Compound & Space group & Functional & Result \\
\hline
trigonal kalsilite (AlKSiO$_4$) & - & DFT-r2SCAN & NN Si–O separation 1.62 Å; NN Al–O separation 1.74 Å; NN K–O separation 2.93 Å \\
InNbF6 & Fm-3m & DFT-r2SCAN & NN Nb–F separation 1.91 Å; NN In–F separation 2.77 Å \\
skutterudite Ru$_4$CeAs$_{12}$ & - & DFT-r2SCAN & NN Ru–As separation 2.45 Å; NN Ce–As separation 3.24 Å \\
Ti3SnO8 & Immm & DFT-r2SCAN & NN Ti–O separation 1.95 Å; NN Sn–O separation 2.04 Å \\
BiRhS & P213 & DFT-r2SCAN & NN Rh–S separation 2.47 Å; NN Bi–S separation 2.64 Å \\
Li$_3$N (lithium nitride) & P6/mmm & DFT-r2SCAN & NN Li–N separation 1.93 Å; shortest Li–Li distance 2.08 Å \\
RbNbTe$_2$ (rubidium niobium telluride) & P-6m2 & r2SCAN+rVV10 & NN Nb–Te separation 2.83 Å; NN Rb–Te separation 3.55 Å \\
Ni2FeSe4 & C2/m & DFT-r2SCAN & NN Ni–Se separation 2.42 Å; NN Fe–Se separation 2.50 Å \\
Sr2Ca3P4 & P21/c & DFT-r2SCAN & shortest P–P distance 2.30 Å; NN Ca–P separation 2.82 Å; NN Sr–P separation 2.99 Å \\
Sr3V2O6 & P-1 & r2SCAN+U & NN V–O separation 2.00 Å; NN Sr–O separation 2.45 Å \\
V2O5 & Pnma & r2SCAN+rVV10 & NN V–O separation 1.57 Å \\
SrZn(OH)4·H2O & P-1 & DFT-r2SCAN & NN O–H separation 0.96 Å; NN Zn–O separation 1.93 Å; NN Sr–O separation 2.53 Å \\
HfNbO4 & I41md & DFT-r2SCAN & NN Nb–O separation 2.00 Å; NN Hf–O separation 2.06 Å \\
Al$_2$CaSi$_6$O$_{16}$ & P1 & DFT-r2SCAN & NN Si–O separation 1.57 Å; NN Al–O separation 1.68 Å; NN Ca–O separation 2.28 Å \\
Na$_3$AlF$_6$ (sodium aluminum fluoride) & P2$_1$/c & DFT-r2SCAN & NN Al–F separation 1.81 Å; NN Na–F separation 2.21 Å \\
La$_2$Cu$_2$O$_5$ (lanthanum copper oxide) & C2/m & DFT-r2SCAN & NN Cu–O separation 1.87 Å; NN La–O separation 2.39 Å \\
double perovskite OsNd$_2$LiO$_6$ & - & DFT-r2SCAN & NN Os–O separation 1.96 Å; NN Li–O separation 2.06 Å; NN Nd–O separation 2.36 Å \\
In$_2$ZrF$_6$ (indium zirconium fluoride) & C2/m & r2SCAN+rVV10 & NN Zr–F separation 2.00 Å; NN In–F separation 2.49 Å \\
β-UCdO$_4$ & - & DFT-r2SCAN & NN U–O separation 1.94 Å; NN Cd–O separation 2.26 Å \\
RhSO$_4$F & P-1 & DFT-r2SCAN & NN S–O separation 1.48 Å; NN Rh–F separation 1.98 Å \\
CrAgOF$_4$ & P-1 & r2SCAN+U & NN Cr–O separation 1.78 Å; NN Cr–F separation 1.87 Å; NN Ag–F separation 2.10 Å \\
ErZnGa & P63mc & DFT-r2SCAN & NN Zn–Ga separation 2.57 Å; NN Er–Zn separation 2.92 Å \\
B2C2Er & P4/mbm & DFT-r2SCAN & NN B–C separation 1.51 Å; NN Er–C separation 2.65 Å \\
chalcopyrite GaAs$_{0.5}$P$_{0.5}$ & - & DFT-r2SCAN & NN Ga–P separation 2.37 Å; NN Ga–As separation 2.45 Å \\